Computed values

When YScCu2Si2 (Imm2) is calculated with r2SCAN+D3(BJ) (remark: doubtful: the cell and its end members may not have kept one structure), the energy of mixing from YCuSi and ScCuSi in the P63/mmc structure is 27.69 meV/atom.